First-principles data

amorphous SiO2 with 4.1 OH per nm², reaction O-H* + Ru(tmm)(CO)3 → O-Ru(CO)3(tmm·H)* (Ru(tmm)(CO)3 = tricarbonyl(trimethylenemethane)ruthenium) at a full inhibitor layer of trimethoxy(phenyl)silane (bound by SiPh(OMe)3 + H* → SiC8H11O2* + CH4O; 2.1 per nm²), less one molecule per cell,, 1.45 nm² cell by optB88-vdW//r2SCAN+rVV10 (remark: not checked against measurements; one patch of a glass that a learned potential made; the reference layer relaxed to a lower form; the slab has a lower form) => reaction energy to the adsorbed products, relative to the separated reactants -0.86 eV
amorphous HfO$_{2}$ with 6.7×10¹⁴ OH/cm², reaction O-H* + Hf(MeCp)2Me2 → O-Hf(MeCp)2Me* + CH4 (Hf(MeCp)2Me2 = dimethylbis(methylcyclopentadienyl)hafnium), supercell area of 1.19 nm² by HSE06-D3(BJ)//r2SCAN+rVV10 (remark: r2SCAN+rVV10 missed its lab check on barriers; a higher saddle may lie on the way; an approximate top, which may be no true saddle; one patch of a glass that a learned potential made) => energy of the transition state with respect to the separated reactants -0.63 eV
P at the (11-22)[1-100] symmetric tilt grain boundary in hcp Ru, one solute atom per 0.95 nm² by RPBE (remark: only its sign in r2SCAN was checked against measurements) => Rice-Wang change in work of separation per solute atom, solute left in its as-cleaved position (negative if embrittling) -2.05 eV
amorphous Ga-Zn-O with Ga:Zn = 2:1, Ga atom (neighbours O at 1.82, 1.83, 1.86 and 1.93 Å; nearest metal Ga at 3.03 Å; 4.93 Å from the defect) at an O vacancy (charge +1; the missing O was bonded to 2 Ga and 1 Zn; nearest metals Ga at 1.9 Å, Zn at 2.0 Å, Ga at 2.2 Å, Ga at 3.2 Å and Ga at 3.5 Å) by LAK on r2SCAN geometries (remark: not checked against measurements; a learned potential made the glass; the isotropic part lacks core polarization; this form is never the stable one in HSE06) => isotropic ⁶⁹Ga hyperfine interaction A$_{iso}$ 47.1 MHz, smallest-magnitude principal component of the ⁶⁹Ga HFC tensor 45.0 MHz, principal ⁶⁹Ga hyperfine coupling constant of intermediate magnitude 45.7 MHz, principal ⁶⁹Ga HFCC (largest in magnitude) 50.6 MHz
scandium osmium germanide (ScOsGe) (P-62m, #189), r2SCAN-relaxed structure by PBEsol => ρλ along the a axis at constant λ 258 ×10⁻¹⁶ Ω m², product of bulk resistivity and electron mean free path for current along c, with constant mean free path 9.95 ×10⁻¹⁶ Ω m², ρλ (constant λ, from direction-averaged σ) 27.7 ×10⁻¹⁶ Ω m²
alpha-Al$_{2}$O$_{3}$, H$_{\mathrm{i}}$–C$_{\mathrm{Al}}$ pair, charge -1, spin 1/2, about C1 symmetry, nucleus: C with 1 H at 1.05 Å and 2 O at 1.40 to 1.42 Å, part of the defect and with the most spin by PBEsol on HSE06 geometries (remark: this charge is never the stable one) => ¹³C Fermi contact term a 395 MHz, ¹³C anisotropic hyperfine parameter b (A∥ = a + 2b) 72.1 MHz, Voronoi atomic spin population ρ 0.656 electrons
the gas-phase reaction Mo(CO)5 + Si(NH2)4 → MoH(NHSi(NH2)3)(CO)5, second reactant: a molecular model of an amino group; surface modeled: silicon nitride by PBE0-D3(BJ)//ωB97X-D3(BJ) (remark: not checked against measurements) => ΔH‡(298 K) relative to separated reactants on the singlet surface 96.6 kJ/mol
cleavage of the Sc–O bond by H$_{3}$PO$_{4}$ in water for the Sc(OH)F(H$_{2}$O)-OSc(OH)$_{2}$(H$_{2}$O) cluster model of Sc$_{2}$O$_{3}$, 3 extra explicit H2O, [etchant] = 1 M, incoming ligand coordinates to the metal first by r2SCAN-D4/SMD//B3LYP-D4 (remark: this method missed its lab check; rough, as its top isn't a saddle; the metal has fewer neighbors than in many solids, so may react far more easily than its film; the metal may hold too few waters; ωB97M-V's barriers on metals are below measured ones; forms with a further bridge, which can be much lower, were left out) => Gibbs free energy barrier at 25 °C (largest rise from the reactants or any preceding minimum) 25.3 kJ/mol, log10(k$_{Eyring}$/s⁻¹) per bond at 25 °C with 1 mol/L etchant 8.4
the reaction SiI2N(C(CH3)(NCH3))(CH3)* → Me-amd* + SiI2* on Si-terminated CoSi2(111), Me-amd: N,N'-dimethylacetamidinate by RPBE//rev-vdW-DF2 => forward activation barrier from the adsorbed reactant 0.72 eV
vacuum-separated ZrO$_{2}$ (100) slab containing 8 cation planes and constructed from the tetragonal structure (space group P42/nmc), Miller indices refer to a 3.6 × 3.6 × 5.2 Å cell, 1 O per 37 Å² cell on each surface replaced by 2 Cl each by LDA on r2SCAN+rVV10 geometries (remark: not checked against measurements) => E$_{surf}$ (mean of both faces, relative to the crystal and free HCl and H2O at 0 K) 0.59 J m-2, formation energy relative to bulk monoclinic P21/c and gas-phase HCl and H$_{2}$O at 0 K 226.8 meV per cation, parent-crystal ΔE vs. bulk monoclinic (P21/c) 54.7 meV per cation, magnitude of the vacuum-level offset between the two faces 0.02 eV
Ge (Fd-3m) with B on 3.12% of the Ge sites (1.4×10²¹ cm⁻³), periodic array of neutral dopants, at the undoped r2SCAN lattice, no spin-orbit coupling, conduction band edge taken at L by TASK on r2SCAN geometries (remark: the same calculation in HSE06 missed its lab check) => Burstein–Moss shift ΔE$_{BM}$ (undoped host, rigid bands, same hole concentration) 0.974 eV, rigid-band m*$_{opt}$ of the dopant-free host at matched hole concentration 0.297 m_0, bare plasma energy for the same number of holes in the rigid bands of the undoped host 2.52 eV
gaseous CrO2H2⁺, doublet, rearranged, cation of: dihydridodioxochromium by ωB97X-D3(BJ) => q$_{Hirshfeld}$(Cr) 1.07 e, lowest Hirshfeld (stockholder) charge at any one oxygen centre -0.24 e, most positive oxygen Hirshfeld atomic charge -0.12 e, lowest Hirshfeld (stockholder) charge at any one hydrogen centre 0.02 e, most positive hydrogen Hirshfeld atomic charge 0.27 e, Hirshfeld spin population ρ$_{spin}$(Cr) 1.13